Calculated properties

Formula & Case & Theory & Remark & q for E_VBM ≤ EF ≤ E_CBM in a-InGaZnO4 [e] \\
\hline
C on O's site with added F near the interface of amorphous SiO2 on amorphous InGaZnO4 & 4.0 Å into the amorphous InGaZnO4 from interface 1 & hybrid DFT (HSE06) & one site in one model; shallow levels aren't counted; includes a wider rearrangement of the stack & 5 \\